HfNbRuZn in #139
functional: MS-PBEl
average DOS within approximately ±0.2 eV of the Fermi level: 0.692 states/eV per atom

Mg$_2$ScPd$_2$ in #12
functional: HSE03
calculated band gap: 0.0 eV

Sr$_3$In$_2$O$_5$Se in #123
functional: SevenNet-0 (machine-learned potential)
shear modulus (VRH average): 15.07 GPa
VRH-averaged elastic modulus E: 42.22 GPa
elastic constant C$_{11}$: 118.6 GPa
elastic constant C$_{12}$: 110.1 GPa
elastic constant C$_{13}$: 41.28 GPa
elastic constant C$_{33}$: 74.34 GPa

cadmium germanium nitride in #166
functional: AM05
average volume per atom: 16 Å³ per atom

Mg$_2$H$_2$O$_3$ in #164, uniaxial strain ε = -1% along [11$\bar{2}$0]
functional: PET-OMAD-S+D3(BJ) (machine-learned potential)
average volume per atom: 8 Å³ per atom

VW$_3$ in #123
functional: MACE-MPA-0 (machine-learned potential)
shear modulus (VRH average): 120.9 GPa
VRH-averaged elastic modulus E: 324.3 GPa
elastic constant C$_{11}$: 488.3 GPa
elastic constant C$_{12}$: 279.9 GPa
elastic constant C$_{13}$: 239.9 GPa
elastic constant C$_{33}$: 564.4 GPa

Sr$_2$TiRuO$_6$ in #225
functional: DFT (r2SCAN)
average DOS within approximately ±0.4 eV of the Fermi level: 0.208 states/eV per atom
spin polarisation near the Fermi level: -97.25 %
maximum zone-centre vibrational frequency of the computational cell: 813.9 cm-1
maximum spin magnetic moment on a single atom: 1.252 Bohr magnetons

TiVRu$_2$Si$_4$ in #123
functional: DFT (r2SCAN)
average volume per atom: 13 Å³ per atom

scandium orthoniobate in #36
functional: hybrid DFT (HSE06)
lowest q = 0 optical phonon frequency ν$_{opt}$ (minus sign if imaginary): 56.73 cm-1

Ca$_2$SiSe$_5$ in #8
functional: optB88-vdW
enthalpy of formation: -1.1 eV/atom

CaCd$_2$ZnSe$_4$ in #160
functional: hybrid DFT (HSE06)
lattice parameter a: 4.320 Å
c-axis length: 43.05 Å
theoretical density: 4.628 g/cc
nearest-neighbor distance averaged over all atoms: 2.608 Å

HfVBr6 in P-31m
functional: rVV10
enthalpy of formation: -1.5 eV/atom